Computed values

We ran vdW-DF3-opt2 on Cr2C in I4/mcm (on the lattice of Cr2B) and found that its electronic density of states near the Fermi level (within about 0.2 eV) is 0.892 states/eV per atom.

When UCr2 in Fd-3m is calculated with HSE, the electronic density of states near the Fermi level (within about 0.2 eV) is 1.090 states/eV per atom.

We ran r²SCAN on MnGa2 in P4/mmm and found that its electronic density of states near the Fermi level (within about 0.2 eV) is 0.392 states/eV per atom, its average Fermi velocity is 6.299 10⁵ m/s, its spin polarization near EF is -8.84 % and its largest local spin magnetic moment μ_spin is 2.479 μ_B.

When PdO2F5 in P1 is calculated with rMS-RPBEl, the electronic density of states near the Fermi level (within about 0.2 eV) is 0.671 states/eV per atom.

We ran HSE on BaMgAu in P-62m (remark: doubtful: the cells may differ in a second way, such as a distortion that only some of them made, so their differences needn't come from the stated change) and found that its electronic density of states near the Fermi level (within about 0.2 eV) is 0.630 states/eV per atom.

We ran optB88-vdW on AgZnBi in C2/m and found that its electronic density of states near the Fermi level (within about 0.2 eV) is 0.270 states/eV per atom.

When PtGe2 in Pnnm is calculated with r²SCAN, the electronic density of states near the Fermi level (within about 0.2 eV) is 0.349 states/eV per atom, the Hill shear modulus is 60.53 GPa, the VRH Young's modulus is 156.9 GPa, the Voigt-Reuss-Hill Poisson ratio ν_VRH is 0.296, the vL (polycrystal) is 4.428 km/s and the shear sound speed (polycrystalline) is 2.384 km/s.

We ran MS1 on Cu5SnSi in P4/mmm (-3% uniaxial strain along [110], other dimensions held) and found that its electronic density of states near the Fermi level (within about 0.2 eV) is 0.270 states/eV per atom.

When VPd3 in P63/mmc (+1.5% biaxial strain in the (0001) plane, other dimensions held) is calculated with HSE, the electronic density of states near the Fermi level (within about 0.2 eV) is 0.515 states/eV per atom, the spin polarization near EF is 54.15 % and the largest local spin magnetic moment μ_spin is 2.123 μ_B.

When MnAlB in C2/m (+3.6% biaxial strain in the (001) plane, other dimensions held) is calculated with AM05, the electronic density of states near the Fermi level (within about 0.2 eV) is 0.303 states/eV per atom.

We ran DFT-LDA on CaLaCd in I4mm and found that its electronic density of states near the Fermi level (within about 0.2 eV) is 0.954 states/eV per atom and its average Fermi velocity is 2.951 10⁵ m/s.

We ran r²SCAN on NbIr3Al2 in P4/mmm and found that its electronic density of states near the Fermi level (within about 0.2 eV) is 0.273 states/eV per atom, its Hill shear modulus is 145.1 GPa, its VRH Young's modulus is 367.8 GPa, its C11 is 467.0 GPa, its C12 is 144.2 GPa and its C13 is 181.5 GPa.